mBJ run on cubic HfNiGe in F-43m, neutral V_Ni, 24-atom host supercell finished: theoretical gap between filled and empty levels = 0.106 eV
HSE06 run on monoclinic In7P4AsSb2 in Cm, N_P (site 2 of 4), 1 in every 12 substituted finished: theoretical gap between filled and empty levels = 0.180 eV
HLE17 run on orthorhombic Sn2GeSiO8 in Imm2, W_Sn (site 2 of 2), 1 in every 8 substituted finished: theoretical gap between filled and empty levels = 0.000 eV
AM05 run on orthorhombic InS, Ag_S, 1 in every 16 substituted (remark: doubtful) finished: theoretical gap between filled and empty levels = 0.000 eV
TPSS run on trigonal HfSn4Se10 in P-3m1, Bi_Sn (site 1 of 2), x_Bi = 25% finished: theoretical gap between filled and empty levels = 0.000 eV
AM05 run on cubic PdP2 in Pa-3 finished: theoretical gap between filled and empty levels = 0.055 eV
mBJ run on wolframite-type MgMoO4 in P2/c, Si substituting for O (next to 1 Mg and 2 Mo), 1 in 16 finished: theoretical gap between filled and empty levels = 0.944 eV
LC-ωPBE run on monoclinic Pb3Sn2S4Se in C2, Ge_Pb (site 3 of 3), 1 in every 15 substituted finished: theoretical gap between filled and empty levels = 4.789 eV